First-principles data

## Mo(NH₂)Cl(ad) → Mo(HCl)(NH)(ad) step on the Mo/N termination of β-Mo₂N(001)
harmonic transition-state theory on optB88-vdW//rev-vdW-DF2 results
remark: the same calculation in rev-vdW-DF2 missed its lab check on barriers
log10 of the backward rate constant in s⁻¹ (300 °C): 11.7

## conversion of adsorbed Al(CH₃)₂ and adsorbed TiI₄ into adsorbed Al(CH₃)₂I and adsorbed TiI₃ on Al-terminated Al₃Ti(110)
harmonic transition-state theory on optB88-vdW//rev-vdW-DF2 results
remark: the same calculation in rev-vdW-DF2 missed its lab check on barriers; an adsorbate has partly split; the saddle is only one stage's, and another may be higher; DFT didn't follow the whole path; further bonds break past the saddle
log10 of the backward rate constant in s⁻¹ (300 °C, per site at unit coverages): 10.1